Computed values

r2SCAN meta-GGA predicts that triclinic HgCa<sub>2</sub>TeO<sub>6</sub> (P-1) has a calculated smallest direct gap of 2.01 eV.

HSEsol predicts that tetragonal MgKSb (P4/nmm) has a calculated E<sub>gap</sub> of 1.88 eV.